Computed values

a-SiO2 slab with 4.1 surface OH per nm², RuO4 adsorbed on a full inhibitor layer of methanesulfonic acid (bound by MeSO3H + OH* → CH3SO3* + H2O; 3.4 per nm²), less one molecule per cell,, supercell area of 1.45 nm² by transition-state theory on optB88-vdW//r²SCAN+rVV10 (remark: not checked against measurements; one patch of a glass that a learned potential made; the slab has a lower form; with estimated vibrations) => E_a(molecular desorption, 250 °C) in the Arrhenius rate law 0.55 eV, log10 of the rate coefficient for molecular desorption in s⁻¹ at 150 °C 8.8, log10 of the rate coefficient for molecular desorption in s⁻¹ at 250 °C 10.1, log10 of the rate coefficient for molecular desorption in s⁻¹ at 350 °C 10.9